Calculated properties

We ran r2SCAN on an O atom (bonded to 1 In and 2 Ga; 3.13 Å from the defect) at interstitial H (charge +1; as a hydroxyl; nearest metals Ga at 2.4 Å, Zn at 2.5 Å, In at 2.7 Å, Ga at 2.8 Å and In at 3.1 Å) in a-InGaZnO4 (remark: such values missed their lab check; a learned potential made the glass) and found that its oxygen-17 quadrupolar coupling C_Q is 4.02 MHz and its EFG asymmetry parameter η is 0.42.